Formula  Symmetry  Case  Functional  Remark  Result
CFO* → CO* + F* on Ru(0001)  -  -  rev-vdW-DF2  -  TS C···F distance (bond cleavage) 1.46 Å; ν‡ (magnitude of the imaginary frequency, fixed slab) 73 cm-1; net charge on the adsorbate at the saddle point (Bader partitioning) -0.68 e; zero-point energy contribution to the forward activation barrier -0.04 eV
amorphous SiO₂ after drying, with 1.4 free OH/nm² and exposed, strained Si centers  -  Al atom (in C4H10Al; bonded to 2 C, and to O of the surface) of reacted AlEt3 (split into C4H10Al (on O) and C2H5 (on Si)), surface concentration Γ = 0.69 nm⁻²  PBEsol ΔSCF on r2SCAN+rVV10 geometries  its lab check passed, but had no case like this; one small patch, and a learned potential made the glass; the surface is metastable, as it has a lower form; its calibration, in a metal, may not carry over; other products may be lower  Al 2p3/2 core-level binding energy (CLBE, from the surface's pre-adsorption vacuum level, aligned to one measured peak) 79.28 eV
crystalline germanium (Fd-3m) with 6.8×10²⁰ cm⁻³ of thallium impurities occupying 1.56% of the lattice sites  -  periodic dopants in the neutral charge state, undoped r2SCAN lattice vectors, spin-orbit effects omitted, bottom of the conduction band taken at L  r2SCAN  not checked against measurements  doping-induced valence band edge shift (aligned at the host cores) 0.159 eV; Bloch spectral weight of the VB edge 91 %; VBM weight on Tl 4.4 %; EC(doped) − EC(undoped) with the host cores aligned 0.051 eV; Bloch spectral weight of the CB edge 96 %; Tl contribution to the conduction band minimum 0.7 %
F on O's site in amorphous InGaZnO4  -  charge +1, as a fluoride ion, with F bonded to Ga at 1.92 Å, Ga at 2.09 Å, Zn at 2.18 Å  r2SCAN  a learned potential made the glass  harmonic wavenumber of the highest localised defect vibration (host immobilised) 427 cm-1; net charge on that F (Bader partitioning) -0.80 e
reaction of [Ni(H₂O)₆]²⁺ with C₅H₁₀NO₂S⁻ in water to give [Ni(C₅H₁₀NO₂S)(H₂O)₃]⁺ and 3 H₂O  -  ligand, in any protonation state: L-methioninate  ωB97M-V/SMD//B3LYP-D4 with no outer waters  this method missed its lab check; the method's mean absolute error on like measurements is 8.1 log units  log K for binding at 25 °C 17.8; standard Gibbs energy of reaction (ΔrG°) at 25 °C -101.8 kJ/mol
gaseous PtH2⁻  -  doublet, anion of: platinum dihydride  ωB97X-D3(BJ)  -  zero point energy (ZPE) 0.272 eV
H interstitial in an amorphous In-Zn mixed oxide (In:Zn = 5:1 by moles of metal)  -  averaged across sites  HISS  a learned potential made the glass; not checked against measurements  Ec − E(+1/-1) (q = -1: hydride only) -1.04 eV
Mo(PF₃)₄* dissociation to Mo(PF₃)₃* + PF₃* on Si-terminated MoSi₂(112) (tetragonal phase)  -  -  optB88-vdW//rev-vdW-DF2  this method puts whole depositions too far uphill; the surface itself rearranges  reaction energy with each species adsorbed separately -0.41 eV
amorphous Si₂₈B₂₄N₅₄C₈H₁₀ cell representing SiBCN with 8 at.% H  -  reaction B-C + H2 → B-H + H-C of one molecule with one B-C bond, at one representative 1.55 Å B–C bond, attacked B coordinated by 2 N and 1 C, leaving C by 2 B and 2 Si at 99°, 111° and 118° to that bond  rev-vdW-DF2 on r2SCAN+rVV10 geometries  not checked against measurements; the glass is a bond-switching model; this glass's gap and easiest reactions may be those of defects  energy of the pre-reaction complex relative to the gas-phase molecule and the bare glass -0.09 eV
vacancy-compensated Sb-doped Pca2₁ ZrO₂, Sb on 6.25% of cation sites and vacancies on 1.56% of O sites  -  stress-free, Zr₃₀Sb₂O₆₃ SQS supercell, one configuration  r2SCAN+rVV10  -  Z*(Sb), mean 4.45 e; Z*(Zr), mean 5.39 e; Z*(O), mean -2.71 e
BN  F-43m  interstitial Mo  r2SCAN with HSE06 band edges  a lower state may be missing; not converged with the cell's size  no-phonon line energy for electron trapping by the defect in charge state +1 3.36 eV; Franck–Condon shift for electron capture at charge +1 0.47 eV; mean phonon energy of the q → q − 1 electron-capture transition with q = +1 140 meV; lower bound on the electron–phonon coupling strength (Huang–Rhys S) for electron capture at defect charge +1 3.4; configuration-coordinate crossing-point barrier for electron capture by the +1 charge state 4.43 eV; photoluminescence linewidth at room temperature for recombination of a conduction-band electron with the defect in charge state +1 0.61 eV
hydroxylated monoclinic HfO2(-111), with 2.3 terminal OH and 2.3 bridging OH per nm²  -  F atom (bonded to C; one of 3 alike) of intact adsorbed CF3COOH, coverage 0.76 per nm²  HSE06 ΔSCF on r2SCAN+rVV10 geometries  not checked against measurements; at best metastable, as a reacted form is lower; a bond of the surface opens  F 1s CLS vs. C-bonded F in gas-phase CF₃COOH -1.93 eV
single Al atom on free-standing 1H-MoS₂ monolayer with a double O_S substitution at one S column  -  adsorbed state, relaxed  r2SCAN+rVV10  this method missed its lab check  atom–sheet distance, measured from the sheet's mid-plane 2.92 Å
amorphous phase of MgSiO₃  -  reaction Mg-O + H2O → Mg-OH + H-O of one molecule with one Mg-O bond, one representative bond of length 1.99 Å between the attacked Mg (bound to 5 O) and the departing O (bound to 1 Si and 2 Mg, at 121° and 145° to the bond)  r2SCAN+rVV10  this method missed its lab check on reaction energies; a learned potential made the glass; other bonds change too; the search is unsure in glasses with a metal; the attacked bond doesn't fully break; the product is barely a minimum  ΔG_rxn (25 °C, each gas at 1 bar) 1.01 eV; ΔG_rxn (400 °C, each gas at 1 bar) 1.64 eV; ΔG_rxn (900 °C, each gas at 1 bar) 2.43 eV
SiF₃* → SiF₂* + F* on Mo(111)  -  -  rev-vdW-DF2  -  TS Si···F distance (bond cleavage) 2.43 Å; ν‡ (magnitude of the imaginary frequency, fixed slab) 130 cm-1; net charge on the adsorbate at the saddle point (Bader partitioning) -1.17 e; zero-point energy contribution to the forward activation barrier -0.04 eV
θ-Al2O3  C2/m  F on O's site next to a vacancy of Al, in its lowest form at each charge  HSE06  not checked against measurements  relaxation volume (charge state -2, electron reservoir at the VBM) -2.1 Å^3; V_rel (q = -2, EF = CBM) -16.7 Å^3; rate of change of the formation energy with equibiaxial tensile strain in (001), charge -2, Fermi level at the top of the valence band 217 meV/%; formation energy change per unit tensile strain under [100] uniaxial stress, q = -2, EF at the valence band maximum -48 meV/%
Br in place of one Rh atom 4.0 Å below the Rh(110) surface  -  -  RPBE on rescaled rev-vdW-DF2 geometries  the same calculation in rev-vdW-DF2 missed its lab check on pure metals  substitution energy of Br for Rh (Br referenced to gas-phase HBr minus ½ H₂, Rh to solid Rh) 3.49 eV; segregation energy ΔE_seg referenced to a like site 5.2 Å beneath the surface (negative values favour this site) -0.05 eV
amorphous indium-gallium oxide (1:1 In:Ga)  -  O atom (of those within 4 Å) whose 1s level changes most at interstitial H (charge -1)  HSE06 ΔSCF on r2SCAN geometries  not checked against measurements; a learned potential made the glass; some sites include a lasting rearrangement of the glass; most sites probably have a lower form  O 1s XPS BE shift variability between sites (1 SD, n = 16) 0.40 eV
amorphous In-Ga-Zn oxide (In:Ga:Zn = 1:1:2)  -  Zn atom (bonded to 4 O; 2.87 Å from the defect) at interstitial H (charge -1; as H on metal; nearest metals Zn at 1.7 Å, Zn at 1.8 Å, Ga at 2.2 Å, Zn at 2.9 Å and Zn at 3.1 Å)  HSE06 on r2SCAN geometries  such values missed their lab check; a learned potential made the glass; usually not the lowest form at this charge; includes a lasting rearrangement of the glass; the sign means little, as η is near 1  zinc-67 quadrupolar coupling C_Q -22.6 MHz
gaseous SbH3  -  name: antimony trihydride  ωB97M-V//ωB97X-D3(BJ)  not checked against measurements; the ion is at best metastable  EA_adiab -0.66 eV; VDE of the anion 0.55 eV
pristine Cu(111)  -  ordered monolayer of the phosphonic acid C12H24F3O3P (R-PO(OH)2 → RPO3H* + ½ H2, R = 12,12,12-trifluorododecyl), grafting density 4.55 molecules/nm², 1 per simulation cell  BEEF-vdW on rev-vdW-DF2 geometries  not checked against measurements  average reaction energy per adsorbate (uncoated surface and gas as reference, negative = favourable) -1.62 eV; WF of the uncoated surface 4.98 eV
gaseous SnF4(CO)  -  name: carbonyltetrafluorotin  ωB97M-V//ωB97X-D3(BJ)  -  change in anion energy upon optimization from the neutral structure to loosely bound fragments -1.33 eV
Ce substituting for Hf at the 180° domain wall on (010) in ferroelectric orthorhombic (Pca2_1) HfO₂  -  wall without tetragonal-mode reversal or polar-layer shift, moving with O kept inside its cation tetrahedron, one q = 0 defect per 53 Å² of wall, located at (0, 0, 0) in the non-polar parent cell  r2SCAN+rVV10  not checked against measurements  energy barrier for the domain wall to step through the defect in the easier direction 0.042 eV; migration barrier for the domain-wall step through the defect, harder direction 0.343 eV; highest overall energy barrier for domain-wall motion past the defect in the easier direction 0.530 eV; highest overall energy barrier for domain-wall motion past the defect in the harder direction 0.561 eV; intrinsic domain-wall motion barrier (no defect) for the same wall area 0.264 eV
Si–O bond cleavage in Si(OH)₂F-OSi(OH)₃ (a cluster model of SiO₂) by aqueous F⁻ in the presence of NH₄⁺  -  explicit solvation by 3 extra waters, 1 molar etchant in preassociated form, associative channel  LC-ωPBE-D3(BJ)/SMD//B3LYP-D4  this method missed its lab check  G_rel of the reactant complex (RC) at 25 °C, with the infinitely separated reactants set to zero -4.4 kJ/mol; ΔG of TS1 for Si-F bond formation at 25 °C with respect to the separate reactants 23.1 kJ/mol; ΔG(separated reactants → intermediate adduct) at 25 °C -0.8 kJ/mol; G(TS2) − G(separated reactants) for the Si–O bond-breaking step at 25 °C 57.7 kJ/mol; relative Gibbs energy of the post-reaction complex (25 °C, separated reactants as zero) 18.5 kJ/mol
Al(N(CH₃)₂)2F adsorbed on the Al-terminated γ-TiAl(110) surface  -  -  detailed balance with unit sticking on r2SCAN+rVV10//rev-vdW-DF2  the same calculation in rev-vdW-DF2 missed its lab check on binding energies; the slab's lower magnetic state isn't used  base-10 logarithm of the desorption rate constant in s⁻¹ at 200 °C -13.4; base-10 logarithm of the desorption rate constant in s⁻¹ at 300 °C -7.6; base-10 logarithm of the desorption rate constant in s⁻¹ at 400 °C -3.6
isolated system of one neutral niobium atom and one neutral hafnium atom  -  state: lowest found, energy reference: free atoms  scalar-relativistic CCSD(T)  not checked against measurements; lacks spin-orbit coupling, which matters here  pair interaction energy at an interatomic distance of 1.2 Å 80.01 eV; pair interaction energy at an interatomic distance of 1.3 Å 48.62 eV; pair interaction energy at an interatomic distance of 1.4 Å 28.57 eV; pair interaction energy at an interatomic distance of 1.5 Å 15.89 eV; pair interaction energy at an interatomic distance of 1.6 Å 8.023 eV; pair interaction energy at an interatomic distance of 2 Å -2.593 eV
W  Im3̄m  freestanding 4.04 nm (110) film, d = 18 ML, current parallel to [001], T = 300 K  r2SCAN  not checked against measurements  Sharvin conductance per width GSh/W at a Fermi-level offset of -0.2 eV 47.0 G₀/nm; Sharvin conductance per width GSh/W at a Fermi-level offset of -0.1 eV 46.9 G₀/nm; Sharvin conductance per width GSh/W at a Fermi-level offset of +0.1 eV 50.7 G₀/nm; Sharvin conductance per width GSh/W at a Fermi-level offset of +0.2 eV 55.3 G₀/nm
MnP-type NiSi with P substituted on Si sites at the (110) twin boundary  -  solute concentration at the boundary of 1 atom/0.68 nm²  PBEsol  not checked against measurements; the fracture surfaces are metastable  Rice-Wang strengthening energy per solute atom (positive = strengthening, negative = embrittling), solute left at its as-cleaved site -0.69 eV
amorphous gallium-zinc oxide (1:2 Ga:Zn)  -  Zn atom (bonded to 4 O; 3.37 Å from the defect) at interstitial H (charge +1; as a hydroxyl; nearest metals Zn at 2.5 Å, Zn at 2.5 Å, Zn at 2.5 Å, Zn at 2.9 Å and Ga at 2.9 Å)  r2SCAN  such values missed their lab check; a learned potential made the glass  zinc-67 quadrupolar coupling C_Q -12.1 MHz; quadrupolar asymmetry parameter ηQ 0.55
the gas-phase reaction SbH2(iBu) → SbH2 + iBu  -  -  ωB97M-V//PBE0-D3(BJ)  -  reaction enthalpy for bond cleavage at 298 K 226.2 kJ/mol; Gibbs energy change on reaction at 298 K and 1 bar 175 kJ/mol; Gibbs energy change on reaction at 500 K and 1 bar 139 kJ/mol; Gibbs energy change on reaction at 700 K and 1 bar 103 kJ/mol
symmetric (310)[001] tilt GB (Σ = 5) in L1_2-phase Al₃Sc decorated with F interstitials  -  areal solute density 0.95 atoms/nm²  r2SCAN  not checked against measurements  segregation energy at the most favourable site relative to the corresponding bulk Al₃Sc site, negative if bound -1.47 eV
aluminum (111) (clean starting surface, added chlorine coverage 4.8 nm⁻²)  -  recoil ejection of Cl from the surface, topmost Cl, bonded to 1 surface Al atom, initial velocity along the outward normal, 0.83 nm² supercell, T = 0 K  r2SCAN molecular dynamics  this method missed its lab check on differences between elements' cohesive energies; from the kinematics of one elastic head-on hit from behind, so not a sputtering threshold  minimum He ion energy needed to transfer the threshold recoil energy 17.4 eV; minimum Ne ion energy needed to transfer the threshold recoil energy 6.87 eV; minimum Ar ion energy needed to transfer the threshold recoil energy 6.37 eV; minimum Kr ion energy needed to transfer the threshold recoil energy 7.60 eV; minimum Xe ion energy needed to transfer the threshold recoil energy 9.48 eV; electron energy Ee required to produce the threshold recoil in a head-on elastic collision 93.9 keV